Calculated properties

An O atom (bonded to 1 In and 2 Ga; 2.96 Å from the defect) at interstitial H (charge -1; as a hydroxyl; nearest metals In at 2.5 Å, Ga at 2.5 Å, Ga at 2.6 Å, Zn at 2.6 Å and In at 3.1 Å) in low-density a-InGaZnO4 (ρ = 5.53 g/cm³) was studied in HSE06 on r2SCAN geometries (remark: such values missed their lab check; a learned potential made the glass; metals trap two of the electrons, and in HSE06 such forms are almost never as stable as charge +1; includes a lasting rearrangement of the glass; the sign means little, as η is near 1), where its oxygen-17 quadrupolar coupling C_Q equals 5.03 MHz.